Computed values

r2SCAN + spin-orbit coupling gives L12 Cu₃Au (remark: not checked against measurements) a total Fermi surface area, summed over both spins of 31.4 Å⁻², a mean Fermi velocity vF of 10.3 ×10⁵ m/s and a density of states at the Fermi level of 0.271 states/(eV atom).
TASK gives B2 RhAl (remark: not checked against measurements) a total Fermi surface area, summed over both spins of 18.2 Å⁻², a mean Fermi velocity vF of 9.48 ×10⁵ m/s and a density of states at the Fermi level of 0.208 states/(eV atom).
RPBE predicts that Cd₃In [Pm-3m] (remark: not checked against measurements; the lattice has imaginary phonons at 295 K in one or more functionals) has a total Fermi surface area, summed over both spins of 31.9 Å⁻², a mean Fermi velocity vF of 13.9 ×10⁵ m/s and a density of states at the Fermi level of 0.381 states/(eV atom).
r2SCAN + spin-orbit coupling gives Li2AgSn [F-43m] (remark: not checked against measurements) a total Fermi surface area, summed over both spins of 24.7 Å⁻², a mean Fermi velocity vF of 10.6 ×10⁵ m/s and a density of states at the Fermi level of 0.260 states/(eV atom).
LAK gives Ru2B3 [P63/mmc] (remark: not checked against measurements) a total Fermi surface area, summed over both spins of 20.7 Å⁻², a mean Fermi velocity vF of 7.36 ×10⁵ m/s and a density of states at the Fermi level of 0.183 states/(eV atom).
PBEsol gives Ni2TaAl [Fm-3m] (remark: not checked against measurements; the lattice has imaginary phonons at 295 K in one or more functionals) a total Fermi surface area, summed over both spins of 25.5 Å⁻², a mean Fermi velocity vF of 4.10 ×10⁵ m/s and a density of states at the Fermi level of 0.528 states/(eV atom).
r2SCAN + spin-orbit coupling gives L12 ScIr3 [Pm-3m] (remark: not checked against measurements) a total Fermi surface area, summed over both spins of 43.8 Å⁻², a mean Fermi velocity vF of 4.40 ×10⁵ m/s and a density of states at the Fermi level of 1.17 states/(eV atom).
PBEsol gives Al₃Ir [P6₃/mmc] (remark: not checked against measurements; the lattice has imaginary phonons at 295 K in one or more functionals) a total Fermi surface area, summed over both spins of 12.9 Å⁻², a mean Fermi velocity vF of 6.48 ×10⁵ m/s and a density of states at the Fermi level of 0.250 states/(eV atom).
TASK gives B33 ZrAl (remark: not checked against measurements) a total Fermi surface area, summed over both spins of 23.2 Å⁻², a mean Fermi velocity vF of 5.88 ×10⁵ m/s and a density of states at the Fermi level of 0.522 states/(eV atom).
LAK gives AlB2-type ScB₂ (remark: not checked against measurements) a total Fermi surface area, summed over both spins of 28.4 Å⁻², a mean Fermi velocity vF of 6.85 ×10⁵ m/s and a density of states at the Fermi level of 0.273 states/(eV atom).
TASK predicts that CaZn5 [P6/mmm] (remark: not checked against measurements) has a total Fermi surface area, summed over both spins of 25.0 Å⁻², a mean Fermi velocity vF of 10.5 ×10⁵ m/s and a density of states at the Fermi level of 0.279 states/(eV atom).
LAK gives CaF2-type PtGa₂ (remark: not checked against measurements) a total Fermi surface area, summed over both spins of 37.4 Å⁻², a mean Fermi velocity vF of 12.1 ×10⁵ m/s and a density of states at the Fermi level of 0.350 states/(eV atom).
LAK gives NbPd₂ [Immm] (remark: not checked against measurements) a total Fermi surface area, summed over both spins of 35.6 Å⁻², a mean Fermi velocity vF of 6.34 ×10⁵ m/s and a density of states at the Fermi level of 0.568 states/(eV atom).
LAK gives L21 Ni₂HfAl (remark: not checked against measurements) a total Fermi surface area, summed over both spins of 31.3 Å⁻², a mean Fermi velocity vF of 4.21 ×10⁵ m/s and a density of states at the Fermi level of 0.668 states/(eV atom).
TASK predicts that YRh₂Si₂ [I4/mmm] (remark: not checked against measurements) has a total Fermi surface area, summed over both spins of 20.2 Å⁻², a mean Fermi velocity vF of 6.14 ×10⁵ m/s and a density of states at the Fermi level of 0.459 states/(eV atom).
HSE06 predicts that CaCu5-type LaCu₅ (remark: not checked against measurements) has a total Fermi surface area, summed over both spins of 30.2 Å⁻², a mean Fermi velocity vF of 6.23 ×10⁵ m/s and a density of states at the Fermi level of 0.557 states/(eV atom).